Computed values

| formula | system | theory | remark | result |
|---|---|---|---|---|
| freestanding (100)-oriented antipolar Pbca HfO2 thin film with a thickness of 5 cation layers | indexing cell: 10.0 × 5.2 × 5.0 Å, adsorbates: none | one-shot HSE06 on r²SCAN+rVV10 orbitals and geometries | this method missed its lab check; the k-mesh can miss a band edge | IP (bulk VBM, higher-vacuum-level side) 8.74 eV; E_vac − E_VBM(bulk) on the side with the lower vacuum level 8.49 eV |
| freestanding (111)-oriented monoclinic ZrO2 (P21/c) thin film with a thickness of 5 cation layers | F substituted for O at 2 F per O, 2 O replaced per 49 Å² on each face | one-shot HSE06 on r²SCAN+rVV10 orbitals and geometries | this method missed its lab check; the k-mesh can miss a band edge | average bulk-referenced IP of the two surfaces 9.19 eV |